DFT results

formula; symmetry; system; method; result
Mg3SbBi; P3m1; neutral O interstitial, under -0.8% of biaxial strain in the (0001) plane, 45-atom cell; r2SCAN; "computed maximum gap around the Fermi energy 0.646 eV; computed energy separation between the highest filled and lowest empty states 0.646 eV"
ordered Mg₀.₂₅Cd₀.₅Zn₀.₂₅Te; Cm; -; HSE06@PBE; computed E_g^dir 1.728 eV
ordered W₀.₅Mo₀.₅STe; P3m1; Se at the S position (Se_S) (next to 3 W), 1 in 8; PBE+D3(BJ); "lattice parameter a 3.327 Å; lattice parameter c 12.87 Å; mean dopant–neighbour distance over the 3 closest atoms 2.545 Å; volumetric strain based on volume per atom 1.059 %"
ordered Mg₀.₇₅Zn₀.₂₅S; Cm; -; r2SCAN; average volume per atom 21.8 Å^3/atom